{"formula": "monoclinic PdZrWS6", "sg": "Cm", "case": "two-dimensional structure, number of layers: 2", "xc": "PBE+D3(BJ)", "average nearest-neighbour interatomic distance [Å]": 2.403, "distance between the outermost atomic planes [Å]": 9.289, "mean interlayer spacing ⟨d⟩ [Å]": 5.600}
{"formula": "monoclinic HgSb4(0 0 1) surface", "sg": "P2_1/c", "case": "19.1 Å thin film", "xc": "DFT (PBE)", "average nearest-neighbour interatomic distance [Å]": 2.843, "slab thickness between the outermost nuclei [Å]": 16.82, "shortest interatomic distance d_min [Å]": 2.810}
{"formula": "hcp nickel(10-10) surface", "case": "4.2 Å thin film", "xc": "DFT (PBEsol)", "average nearest-neighbour interatomic distance [Å]": 2.385, "slab thickness between the outermost nuclei [Å]": 2.476, "shortest interatomic distance d_min [Å]": 2.385}
{"formula": "CoAgCu2", "sg": "P-6m2", "case": "(11-20) surface, 3.9 Å film", "xc": "DFT (PBEsol)", "average nearest-neighbour interatomic distance [Å]": 2.435, "slab thickness between the outermost nuclei [Å]": 2.963, "shortest interatomic distance d_min [Å]": 2.091}
{"formula": "tetragonal tantalum phosphide (TaP)", "sg": "I4_1md", "case": "(1 1 0) face, 3.5 Å thin film", "xc": "DFT (PBEsol)", "average nearest-neighbour interatomic distance [Å]": 2.450, "slab thickness between the outermost nuclei [Å]": 2.804, "shortest interatomic distance d_min [Å]": 2.430}
{"formula": "marcasite FeTe2", "sg": "Pnnm", "case": "(001) surface, 9.7 Å film", "xc": "DFT (PBE)", "remark": "doubtful", "average nearest-neighbour interatomic distance [Å]": 2.469, "slab thickness between the outermost nuclei [Å]": 7.878, "shortest interatomic distance d_min [Å]": 2.404}
{"formula": "FeB-type TiSi", "sg": "Pnma", "case": "(100) surface, 6.5 Å film", "xc": "DFT (PBE)", "average nearest-neighbour interatomic distance [Å]": 2.448, "slab thickness between the outermost nuclei [Å]": 4.841, "shortest interatomic distance d_min [Å]": 2.382}
{"formula": "trigonal Te", "sg": "P3121", "case": "(0001) surface, 6.0 Å film", "xc": "DFT (PBE)", "average nearest-neighbour interatomic distance [Å]": 3.100, "slab thickness between the outermost nuclei [Å]": 3.361, "shortest interatomic distance d_min [Å]": 3.100}
{"formula": "ilmenite-type lithium niobate(0001) surface", "sg": "R-3", "case": "9.4 Å thin film", "xc": "DFT (PBEsol)", "average nearest-neighbour interatomic distance [Å]": 1.915, "slab thickness between the outermost nuclei [Å]": 7.704, "shortest interatomic distance d_min [Å]": 1.882}
{"formula": "ZrSi2", "sg": "Cmcm", "case": "(001) surface, 9.1 Å film", "xc": "DFT (PBEsol)", "average nearest-neighbour interatomic distance [Å]": 2.528, "slab thickness between the outermost nuclei [Å]": 7.560, "shortest interatomic distance d_min [Å]": 2.370}
{"formula": "delta′-dititanium nitride(0 0 1) surface", "case": "4.4 Å thin film", "xc": "DFT (PBE)", "average nearest-neighbour interatomic distance [Å]": 2.097, "slab thickness between the outermost nuclei [Å]": 2.547, "shortest interatomic distance d_min [Å]": 2.093}
{"formula": "reidite-type hafnium silicate(0 0 1) surface", "case": "7.9 Å thin film", "xc": "DFT (PBE)", "average nearest-neighbour interatomic distance [Å]": 1.741, "slab thickness between the outermost nuclei [Å]": 6.967, "shortest interatomic distance d_min [Å]": 1.668}
{"formula": "lithium-intercalated graphite (LiC6)", "case": "(10-10) face, 11.2 Å thin film", "xc": "DFT (PBEsol)", "average nearest-neighbour interatomic distance [Å]": 1.512, "slab thickness between the outermost nuclei [Å]": 9.835, "shortest interatomic distance d_min [Å]": 1.295}
{"formula": "monoclinic MoReS4", "sg": "Cm", "case": "two-dimensional structure, number of layers: 2", "xc": "PBE+D3(BJ)", "average nearest-neighbour interatomic distance [Å]": 2.387, "distance between the outermost atomic planes [Å]": 9.319, "mean interlayer spacing ⟨d⟩ [Å]": 6.029}
{"formula": "α-PbO2-type titanium dioxide(0 0 1) surface", "case": "4.9 Å thin film", "xc": "r2SCAN meta-GGA", "average nearest-neighbour interatomic distance [Å]": 1.809, "slab thickness between the outermost nuclei [Å]": 3.971, "shortest interatomic distance d_min [Å]": 1.803}
{"formula": "monoclinic Sn3PtSe8", "sg": "C2/m", "case": "two-dimensional structure, number of layers: 2", "xc": "rev-vdW-DF2", "average nearest-neighbour interatomic distance [Å]": 2.613, "distance between the outermost atomic planes [Å]": 9.171, "mean interlayer spacing ⟨d⟩ [Å]": 5.885}